Calculated properties

| Crystal | Symmetry | Case | Method | Remark | Result |
|---|---|---|---|---|---|
| h-BN | - | Al–C defect pair (Al_B–C_B), defect charge 0, spin quantum number S = 1/2, quasi-C1 symmetry, lattice fixed at experiment | PBEsol on HSE06 geometries | - | spin population summed over all Al atoms 0.03 electrons; spin population summed over all B atoms 0.35 electrons; spin population summed over all C atoms 0.43 electrons; spin population summed over all N atoms 0.19 electrons |
| molybdenite (MoS2) | P6_3/mmc | Nb–vacancy defect pair (Nb_Mo–Va_S), 2H polytype, at the measured lattice, charge -1, atom: Mo with 5 S at 2.37 to 2.40 Å, 2.4 Å from the defect | r2SCAN meta-GGA | the vacancy's electrons may be shared out unevenly | net Bader charge on Mo in the ground state 1.02 e; Δq_Bader(Mo) relative to the pristine bulk -0.22 e |
| the product complex of the gas-phase ligand exchange ZrF4 + SiH2I2 → ZrF3I + SiH2FI | - | singlet | ωB97M-V//ωB97X-D3(BJ) | not checked against measurements | relative enthalpy ΔH at 298 K (isolated reactants taken as zero) -49.9 kJ mol⁻¹ |
| gaseous Ni(NH3) | - | name: amminenickel | binary-encounter-Bethe (BEB) theory on G0W0 levels//ωB97X-D3(BJ) | not checked against measurements; a ground state's spin is unsure; spin-contaminated | total ionisation cross section σ_ion for 50 eV electrons 9.35 Å²; total ionisation cross section σ_ion for 70 eV electrons 9.74 Å²; total ionisation cross section σ_ion for 100 eV electrons 9.65 Å²; total ionisation cross section σ_ion for 200 eV electrons 8.33 Å²; total ionisation cross section σ_ion for 500 eV electrons 5.51 Å²; total ionisation cross section σ_ion for 1000 eV electrons 3.56 Å² |
| δ-ZnCl2 (100) slab | - | reaction Zn* + 2 Cl* + 2 H2O(g) → Zn vacancy + Zn(OH)2(g) + 2 HCl(g) at a top Zn atom (originally bonded to 4 Cl), cell area 1.82 nm² | rev-vdW-DF2//r²SCAN+rVV10 | r2SCAN+rVV10 missed its lab check on which materials etch | overall reaction energy per atom removed 4.00 eV |
| gaseous Ta(NtBu)Cl | - | name: (tert-butylimido)chlorotantalum | binary-encounter-Bethe (BEB) theory on G0W0 levels//ωB97X-D3(BJ) | not checked against measurements; spin-contaminated | total ionisation cross section σ_ion for 50 eV electrons 22.4 Å²; total ionisation cross section σ_ion for 70 eV electrons 23.2 Å²; total ionisation cross section σ_ion for 100 eV electrons 22.2 Å²; total ionisation cross section σ_ion for 200 eV electrons 17.3 Å²; total ionisation cross section σ_ion for 500 eV electrons 9.99 Å²; total ionisation cross section σ_ion for 1000 eV electrons 6.02 Å² |
| In-Ga-Zn oxide (amorphous, 1:1:4 metal atomic ratio) | - | Zn atom (bonded to 3 O; to 4 O without the defect; 1.74 Å from the defect) at an O vacancy (charge 0; the missing O was bonded to 1 In, 1 Ga and 2 Zn; nearest metals Ga at 1.6 Å, Zn at 1.7 Å, In at 2.1 Å, Zn at 2.6 Å and Ga at 3.3 Å) | r2SCAN meta-GGA | such values missed their lab check; a learned potential made the glass | C_Q (e²qQ/h) of ⁶⁷Zn -13.1 MHz; EFG asymmetry parameter η 0.11 |
| bilayer of GaSe-type Ga2SSe (Se-Ga-Ga-S from the bottom) on PtSe2 sliding from AbC AccA to AbC BaaB stacking | - | stacking order: bottom → top, anions: uppercase, in-plane lattices: strained to match | optB86b-vdW | not checked against measurements; sensitive to the choice of valence shells | interlayer binding energy (in AbC BaaB stacking) 20.62 meV/Å²; sliding barrier per unit cell out of AbC BaaB stacking 18.90 meV per unit cell; sliding barrier per area (out of AbC BaaB stacking) 1.597 meV/Å²; sliding energy barrier per cell from AbC AccA stacking 16.22 meV per unit cell; peak interlayer shear stress (out of AbC BaaB stacking) 365 MPa |